First-principles data

formula	system	functional	remark	total electron-impact ionization cross section at 50 eV [Å²]	total electron-impact ionization cross section at 70 eV [Å²]	total electron-impact ionization cross section at 100 eV [Å²]	total electron-impact ionization cross section at 200 eV [Å²]	total electron-impact ionization cross section at 500 eV [Å²]	total electron-impact ionization cross section at 1000 eV [Å²]
gaseous In(vinyl)2	name: divinylindium	binary-encounter-Bethe (BEB) theory on Hartree-Fock orbitals with an ωB97M-V threshold	not checked against measurements	13.6	14.2	13.7	10.9	6.48	3.97
gaseous MoCpCl2	name: dichloro(cyclopentadienyl)molybdenum	binary-encounter-Bethe (BEB) theory on Hartree-Fock orbitals with an ωB97M-V threshold	not checked against measurements; Hartree-Fock's electronic state may differ from DFT's	19.7	20.8	20.2	16.0	9.36	5.67
gaseous Mo(CO)	name: carbonylmolybdenum	binary-encounter-Bethe (BEB) theory on Hartree-Fock orbitals with an ωB97M-V threshold	not checked against measurements; Hartree-Fock's electronic state may differ from DFT's	8.48	8.83	8.59	6.91	4.14	2.53
gaseous BH2(OH2)	name: aquadihydridoboron	binary-encounter-Bethe (BEB) theory on Hartree-Fock orbitals with an ωB97M-V threshold	not checked against measurements	5.51	5.68	5.43	4.24	2.47	1.50
gaseous Ta(NtBu)(NMe2)	name: (tert-butylimido)(dimethylamido)tantalum	binary-encounter-Bethe (BEB) theory on Hartree-Fock orbitals with an ωB97M-V threshold	not checked against measurements; Hartree-Fock's electronic state may differ from DFT's	24.8	26.0	25.1	19.7	11.5	6.97
gaseous La(OMe)	name: methoxolanthanum	binary-encounter-Bethe (BEB) theory on Hartree-Fock orbitals with an ωB97M-V threshold	not checked against measurements; its ionization threshold is unsure; Hartree-Fock's electronic state may differ from DFT's	12.2	11.9	10.9	8.20	4.67	2.80
gaseous α-terpinene	name: 1-isopropyl-4-methyl-1,3-cyclohexadiene	binary-encounter-Bethe (BEB) theory on Hartree-Fock orbitals with an ωB97M-V threshold	not checked against measurements	22.7	24.1	23.5	18.6	10.8	6.56
gaseous WF2(NH2)	name: amidodifluorotungsten	binary-encounter-Bethe (BEB) theory on Hartree-Fock orbitals with an ωB97M-V threshold	not checked against measurements; Hartree-Fock's electronic state may differ from DFT's; a ground state's spin is unsure	7.97	8.78	8.94	7.65	4.80	3.00
gaseous Ga(C5Me5)Me	name: methyl(pentamethylcyclopentadienyl)gallium	binary-encounter-Bethe (BEB) theory on Hartree-Fock orbitals with an ωB97M-V threshold	not checked against measurements	28.8	30.3	29.4	23.3	13.7	8.39
gaseous SiMe(OEt)2	name: diethoxo(methyl)silicon	binary-encounter-Bethe (BEB) theory on Hartree-Fock orbitals with an ωB97M-V threshold	not checked against measurements	17.7	19.1	18.8	15.2	9.00	5.48
gaseous WCp(CO)	name: carbonyl(cyclopentadienyl)tungsten	binary-encounter-Bethe (BEB) theory on Hartree-Fock orbitals with an ωB97M-V threshold	not checked against measurements; Hartree-Fock's electronic state may differ from DFT's; a ground state's spin is unsure	17.3	18.3	17.9	14.3	8.45	5.15
gaseous IrCp(N2)	name: (cyclopentadienyl)(dinitrogen)iridium	binary-encounter-Bethe (BEB) theory on Hartree-Fock orbitals with an ωB97M-V threshold	not checked against measurements; Hartree-Fock's electronic state may differ from DFT's	18.5	19.6	19.2	15.4	9.18	5.60
gaseous AlMe2(NEt2)	name: (diethylamido)dimethylaluminium	binary-encounter-Bethe (BEB) theory on Hartree-Fock orbitals with an ωB97M-V threshold	not checked against measurements	20.8	22.0	21.3	16.7	9.68	5.84
gaseous AsH(NH2)	name: amidohydridoarsenic	binary-encounter-Bethe (BEB) theory on Hartree-Fock orbitals with an ωB97M-V threshold	not checked against measurements	6.93	7.06	6.65	5.05	2.87	1.71
gaseous Ti(NMe2)(OH)2	name: (dimethylamido)dihydroxotitanium	binary-encounter-Bethe (BEB) theory on Hartree-Fock orbitals with an ωB97M-V threshold	not checked against measurements; Hartree-Fock's electronic state may differ from DFT's	13.6	14.8	14.7	12.2	7.38	4.53
gaseous Bi(OMe)	name: methoxobismuth	binary-encounter-Bethe (BEB) theory on Hartree-Fock orbitals with an ωB97M-V threshold	not checked against measurements	8.90	9.12	8.67	6.70	3.86	2.32